DFT results

compound & case & theory & remark & out-of-plane component of the cation–anion relative polar displacement for cation layer 1 [Å] & out-of-plane component of the cation–anion relative polar displacement for cation layer 2 [Å] & out-of-plane component of the cation–anion relative polar displacement for cation layer 3 [Å] & out-of-plane component of the cation–anion relative polar displacement for cation layer 4 [Å] & out-of-plane component of the cation–anion relative polar displacement for cation layer 5 [Å] & out-of-plane component of the cation–anion relative polar displacement for cation layer 6 [Å] \\
\hline
short-circuited RhAl(001)/Ga$_{0.67}$Sc$_{0.33}$N(0001)/RhAl(001) capacitor with a wurtzite film and Al-terminated electrodes & 8 cation monolayers, ordered supercell with zigzag chains of the less abundant cation, CsCl-type RhAl strained to match the film in-plane, atomically abrupt single-domain model, layers indexed from the P-tail interface & r2SCAN+rVV10 & not checked against measurements & 0.64 & 0.62 & 0.61 & 0.61 & 0.61 & 0.61 \\
W(110)/wz-Al$_{0.67}$Sc$_{0.33}$N(0001)/W(110) heterostructure under short-circuit conditions & 8 cation planes thick, ordered alloy with zigzag chains of the rarer cation, bcc W strained to fit the film, abrupt single-domain model, with 2/3 N added for each outermost cation at its top interface, polarized toward the top interface, planes counted from the interface that the polarization points away from & r2SCAN+rVV10 & not checked against measurements & 0.56 & 0.53 & 0.53 & 0.54 & 0.53 & 0.53 \\
a shorted capacitor of tetragonal (P4mm) PbTiO3 (001) between Ag(001) electrodes & 16 cation planes thick, ending in TiO2 below and PbO above, fcc Ag strained to fit the film, abrupt single-domain model, polarized toward the top interface, planes counted from the interface that the polarization points away from & r2SCAN+rVV10 & not checked against measurements; the electrode is strained by up to 5.0% & 0.33 & 0.32 & 0.29 & 0.36 & 0.28 & 0.36 \\
a shorted capacitor of polar (Pca21) Hf0.5Zr0.5O2 (111) between Pt(111) electrodes & 8 cation planes thick, ordered alloy, fcc Pt strained to fit the film, abrupt single-domain model, polarization counted from cubic fluorite, planes counted from the interface that the polarization points away from & r2SCAN+rVV10 & not checked against measurements; an electrode reconstructed & 0.13 & 0.17 & 0.17 & 0.17 & 0.17 & 0.17 \\
Mo(110)/wz-Al$_{0.67}$Sc$_{0.33}$N(0001)/Mo(110) heterostructure under short-circuit conditions & 8 cation planes thick, ordered alloy with zigzag chains of the rarer cation, bcc Mo strained to fit the film, abrupt single-domain model, with Hf in place of all the outermost cations at its top interface, polarized away from the top interface, planes counted from the interface that the polarization points away from & r2SCAN+rVV10 & not checked against measurements & 0.54 & 0.52 & 0.51 & 0.52 & 0.52 & 0.52 \\
short-circuited TiN(111)/Al$_{0.67}$Sc$_{0.33}$N(0001)/TiN(111) capacitor with a wurtzite film and Ti-terminated electrodes & 8 cation planes thick, ordered alloy with zigzag chains of the rarer cation, rock-salt TiN strained to fit the film, abrupt single-domain model, polarized from bottom to top, with one added H atom in the bottom electrode, one per 55 Å², neutral cell, planes counted from the interface that the polarization points away from & r2SCAN+rVV10 & not checked against measurements; the electrode is strained by up to 5.6% & 0.63 & 0.53 & 0.53 & 0.54 & 0.54 & 0.54 \\
short-circuited Pt(001)/BaTiO$_3$(001)/Pt(001) capacitor with a tetragonal P4mm film & 17 cation planes thick, ending in BaO, fcc Pt strained to fit the film, abrupt single-domain model, with La in place of all the outermost cations at its top interface, polarized away from the top interface, reached by spontaneous reversal from the opposite polarity, planes counted from the interface that the polarization points away from & r2SCAN+rVV10 & not checked against measurements & 0.04 & 0.14 & 0.17 & 0.14 & 0.14 & 0.15 \\
short-circuited IrAl(001)/Zn$_{0.67}$Mg$_{0.33}$O(0001)/IrAl(001) capacitor with a wurtzite film and Al-terminated electrodes & 8 cation planes thick, ordered alloy with zigzag chains of the rarer cation, CsCl-type IrAl strained to fit the film, single domain, planes counted from the interface that the polarization points away from & r2SCAN+rVV10 & not checked against measurements; the electrode is strained by up to 6.2%; an interface reacted & 0.67 & 0.66 & 0.64 & 0.63 & 0.61 & 0.61 \\
short-circuited Ru(0001)/Pca2_1-HfO$_2$(111)/Ru(0001) heterostructure & 8 cation planes thick, hcp Ru strained to fit the film, abrupt single-domain model, polarization counted from cubic fluorite, planes counted from the interface that the polarization points away from & r2SCAN+rVV10 & not checked against measurements & 0.15 & 0.18 & 0.18 & 0.17 & 0.18 & 0.18 \\